Calculated properties

[r2SCAN+rVV10] K2SiSeS2 (No. 12): EFG V_zz (Si) = -3.32 ×10²¹ V/m², electric field gradient asymmetry η at the silicon nucleus = 0.71, EFG V_zz (Se) = 30.0 ×10²¹ V/m², electric field gradient asymmetry η at the selenium nucleus = 0.07
[r2SCAN meta-GGA] In2Au2Ac (No. 139): EFG V_zz (Ac) = 21.1 ×10²¹ V/m², electric field gradient asymmetry η at the actinium nucleus = 0.00, EFG V_zz (In) = -6.95 ×10²¹ V/m², electric field gradient asymmetry η at the indium nucleus = 0.00, absolute value of eQV_zz/h at the indium nucleus = 130 MHz, maximum indium nuclear quadrupole resonance (NQR) frequency = 21.6 MHz
[r2SCAN meta-GGA] Cu3PdBa4 (No. 25): real part of the dielectric function at 633 nm = -3.9, imaginary part of the dielectric function at 633 nm = 11
[r2SCAN meta-GGA] Bi3Pd12V (No. 123): absolute value of the spin moment μ_S at the V site (SOC included) = 1.87 Bohr magnetons, net spin moment with SOC = 2.16 μB per formula unit